Calculated properties

ordered MgSn₀.₅Si₀.₅O₃ (space group R3), biaxial ε_∥ = +1.5%, (0001) plane
functional: PBEsol+D3(BJ)
strain energy: 5.978 meV atom⁻¹
mean biaxial stress (tension positive): 6.463 GPa

ordered BaZr₀.₅Ti₀.₅O₃ (space group P4/mmm), uniaxially strained by -0.5% along [001]
functional: rigid-ion Morse (force field)
strain energy: 0.276 meV atom⁻¹
uniaxial stress (tension positive): -1.284 GPa

ordered Mg₀.₂₅Zn₀.₇₅O (space group P3m1), biaxial ε_∥ = +1%, (0001) plane
functional: rigid-ion Morse (force field)
strain energy: 1.157 meV atom⁻¹
mean biaxial stress (tension positive): 1.541 GPa

ordered AlAs₀.₅P₀.₅ (space group P4̄m2), uniaxially strained by -0.5% along [110]
functional: MACE-MPA-0 (machine-learned potential)
strain energy: 0.119 meV atom⁻¹
uniaxial stress (tension positive): -0.347 GPa

willemite-II Si₃N₄, uniaxially strained by -1% along [111]
functional: GFN1-xTB (tight binding)
strain energy: 1.066 meV atom⁻¹
uniaxial stress (tension positive): -3.301 GPa

CO2 (space group C2), -1.5% biaxial strain in the (001) plane
functional: GGA-PBEsol
strain energy: 4.155 meV atom⁻¹
mean biaxial stress (tension positive): -4.417 GPa

TiMoS4 (space group P-6m2), +0.75% uniaxial strain along [1-100]
functional: PBE+D3(BJ)
strain energy: 0.455 meV atom⁻¹
uniaxial stress (tension positive): 1.301 GPa

ordered Si₀.₇₅Sn₀.₂₅ (space group P4̄m2), biaxial ε_∥ = -1.6%, (001) plane
functional: DFT-LDA
strain energy: 5.051 meV atom⁻¹
mean biaxial stress (tension positive): -2.270 GPa

ordered Mg₀.₂₅Zn₀.₇₅Se (space group P3m1), biaxial ε_∥ = +1.5%, (0001) plane
functional: GGA-PBE
strain energy: 2.920 meV atom⁻¹
mean biaxial stress (tension positive): 1.536 GPa

K2TaSbO6 (space group P4/mmm), +1% uniaxial strain along [110]
functional: SevenNet-0 (machine-learned potential)
strain energy: 1.048 meV atom⁻¹
uniaxial stress (tension positive): 2.577 GPa

C, two-dimensional (2D) nanosheet, under an in-plane biaxial strain of -1.5%
functional: rSCAN
strain energy: 16.76 meV atom⁻¹
average in-plane stress (tensile positive): -7.033 N/m

MgHg₂Te₃ (space group I4̄m2), uniaxially strained by -1.6% along [110]
functional: r²SCAN
strain energy: 0.625 meV atom⁻¹
uniaxial stress (tension positive): -0.350 GPa

antifluorite Na2S (space group Fm-3m), -0.5% biaxial strain in the (001) plane
functional: PET-OMat-S+D3(BJ) (machine-learned potential)
strain energy: 0.218 meV atom⁻¹
mean biaxial stress (tension positive): -0.307 GPa

rhombohedral Sb, biaxial ε_∥ = +2.25%, (112̄0) plane
functional: PET-MAD-S 1.6 (machine-learned potential)
strain energy: 6.105 meV atom⁻¹
mean biaxial stress (tension positive): 1.361 GPa

LiBiO3 (space group R-3c), -3% biaxial strain in the (0001) plane, other dimensions held
functional: SevenNet-l3i5 (machine-learned potential)
strain energy: 18.26 meV atom⁻¹
mean biaxial stress (tension positive): -8.350 GPa

Hf₂NbMoN₄ (space group P6̄m2), biaxial ε_∥ = +0.5%, (0001) plane
functional: PET-OMAD-S (machine-learned potential)
strain energy: 0.784 meV atom⁻¹
mean biaxial stress (tension positive): 2.331 GPa